crystal & space group & case & functional & remark & result \\
\hline
PdO2 & P-3m1 & - & PET-MAD-S 1.6+D3(BJ) (machine-learned potential) & - & bulk modulus 74 GPa \\
Cu2Sn2As3Sb & C2 & - & BEEF-vdW & - & density of states within about 0.2 eV of the Fermi level 0.502 states/eV per atom \\
InGaAl₃P₅ & Imm2, no. 44 & biaxially strained by +0.5% in the (001) plane & DFT-HSE06 & - & calculated band gap 2.28 eV \\
Cd$_3$HgTe$_4$ & R3m & - & PET-OMat-S (machine-learned potential) & - & lowest optical phonon at the zone centre (negative if imaginary) 19.67 cm⁻¹ \\
Cs$_2$PtS$_2$ & Immm & - & DFT-HSE06 & - & lowest optical phonon at the zone centre (negative if imaginary) 43.54 cm⁻¹ \\
KTiO$_3$ & C2/m & - & r2SCAN-L & doubtful & hole mass (harmonic mean over directions) 3.806 m_e \\
AgGa3 & P4/mmm & - & DFT-HSE06 & - & calculated band gap 0.00 eV \\
Zr$_2$CuSn & P4/mmm & on the lattice of Ti2CuSn & DFT-r2SCAN & - & mean distance to the nearest neighbour 2.808 Å; mean distance from the Zr site to its 12 nearest neighbours 2.854 Å \\
In2Ga2AsP3 & Pmm2 & - & DFT-PBEsol & - & volume 23.3 Å³ per atom \\
HfPtGa & P$\bar{6}$m2 & - & PET-OMAD-S (machine-learned potential) & - & volume 16.5 Å³ per atom \\
SrSb$_2$HfO$_6$ & R3 & - & DFT-r2SCAN & - & volume 18.2 Å³ per atom \\
Mg$_2$Ge$_4$Te$_2$SSe$_3$ & Cm & - & PET-OMAD-S (machine-learned potential) & - & volume 22.7 Å³ per atom \\